DFT results

| Crystal | System | Theory | Remark | Result |
|---|---|---|---|---|
| wurtzite AlN | vacancy–zinc complex (V_Al–Zn_Al), charge 0, spin 1, about Cs symmetry, nucleus: Al with 4 N at 1.85 to 1.90 Å, 4.66 Å from the atom with the most spin, mean of 2 alike | HSE06 hybrid DFT | the ground state is unsure; may be spin-contaminated; the isotropic part lacks core polarization | smallest-magnitude principal value of the ²⁷Al hyperfine tensor 13.1 MHz; intermediate-magnitude principal value of the ²⁷Al hyperfine tensor 14.8 MHz; principal ²⁷Al hyperfine coupling of largest magnitude 16.0 MHz |
| reaction Cu(hfac)* → Cu* + hfac* on Al/Cu-terminated θ-CuAl2(101) | hfac: hexafluoroacetylacetonate | harmonic transition-state theory on optB88-vdW//rev-vdW-DF2 | the same calculation in rev-vdW-DF2 missed its lab check on barriers; the saddle has no imaginary mode on a rigid slab; the surface itself rearranges; the barrier may be far too high, as the path may not begin at the reactant's lowest pose | log10 of the forward rate constant in s⁻¹ at 200 °C 8.1; log10 of the forward rate constant in s⁻¹ at 300 °C 9.0; log10 of the forward rate constant in s⁻¹ at 400 °C 9.7 |
| amorphous InGaZnO_x (In/Ga/Zn molar ratio 1/4/1) | Zn atom (bonded to 4 O; 3.59 Å from the defect) at an O vacancy (charge +2; the missing O was bonded to 1 In and 3 Ga; nearest metals Ga at 2.1 Å, Ga at 2.2 Å, Ga at 2.3 Å, In at 2.5 Å and Ga at 3.1 Å) | HSE06 on r2SCAN geometries | such values missed their lab check; a learned potential made the glass; includes a lasting rearrangement of the glass; the sign means little, as η is near 1 | ⁶⁷Zn quadrupolar coupling constant C_Q 15.0 MHz |
| the gas-phase ligand exchange RuCl2(CO)3 + SiH3N(CH3)2 → Ru(N(CH3)2)Cl(CO)3 + SiH3Cl | - | r2SCAN-D4//ωB97X-D3(BJ) | not checked against measurements | enthalpy change of the reaction at 298 K -14.9 kJ mol⁻¹ |
| alpha-quartz SiO2 | tin–magnesium complex (Sn_Si–Mg_Si), charge -1, spin 1/2, about C1 symmetry, nucleus: Sn with 4 O at 1.90 to 1.93 Å, part of the defect, 1.93 Å from the atom with the most spin | r2SCAN on HSE06 geometries | HSE06, which gave the structure, may spread the hole too far | Voronoi atomic spin population ρ -0.006 electrons |
| hexagonal La2O3 | strontium-on-lanthanum substitution (Sr_La), charge -1 | r2SCAN meta-GGA | such values missed their lab check | average change in oxygen 1s binding energy from its perfect-crystal value for 3 atoms 2.4 Å from the defect center (initial-state approximation) -0.31 eV; initial-state shift in O 1s core-electron binding energy (ΔCEBE) from its perfect-crystal value, for a single atom 2.6 Å from the defect center -0.28 eV; average change in oxygen 1s binding energy from its perfect-crystal value for 2 atoms 2.8 Å from the defect center (initial-state approximation) -0.20 eV; initial-state shift in O 1s core-electron binding energy (ΔCEBE) from its perfect-crystal value, for a single atom 2.9 Å from the defect center -0.20 eV; initial-state shift in O 1s core-electron binding energy (ΔCEBE) from its perfect-crystal value, for a single atom 3.6 Å from the defect center -0.08 eV |
| amorphous In-Ga-Zn oxide (In:Ga:Zn = 1:1:2) | O atom (bonded to 1 Ga and 3 Zn at 1.94 to 2.13 Å), defect-free, quenched sample 8 | HSE06 on r2SCAN geometries | such values missed their lab check; a learned potential made the glass | ¹⁷O NMR quadrupolar coupling parameter C_Q -3.02 MHz |
| 3C-GaP | vacancy–silicon complex (V_Ga–Si_Ga), charge 0, spin 1, about Cs symmetry, nucleus: P with 4 Ga at 2.36 to 2.39 Å, 3.85 Å from the atom with the most spin, mean of 2 alike | DD-PBE0 on HSE06 geometries | the isotropic part lacks core polarization | A_iso(³¹P) 18.0 MHz; axial hyperfine parameter b of phosphorus-31 (with A∥ = a + 2b) 7.91 MHz |